First-principles data

GePt6Si (space group I-42m, tetragonal) was studied in PET-OMat-S (machine-learned potential), where its formation energy referenced to the I4/mcm phases of Pt3Ge and Pt3Si equals 0.821 meV atom⁻¹.